First-principles data

PBEsol predicts that Si with 1 Si atom(s) removed and 3 H atom(s) added (charge state +1, configuration 108426) has a total energy change from the initial state of -1.23 eV.